Simulation summary

1. WCo₇ intermetallic (Pmm2, orthorhombic): MACE-MPA-0 (machine-learned potential) bulk modulus 218 GPa
2. ZrNi₃ intermetallic (Pm-3m, cubic), at the lattice parameters of TiNi₃: r2SCAN+rVV10 bulk modulus 309 GPa
3. Ga3P2As (Imm2): GFN1-xTB (tight binding) bulk modulus 65 GPa
4. KLaCo2O6 (P4/mmm): MACE-MPA-0 (machine-learned potential) bulk modulus 134 GPa